orthorhombic Sr2Ba2O3 (space group #35) / MACE-MPA-0+D3(BJ) (machine-learned potential) / bulk modulus 28 GPa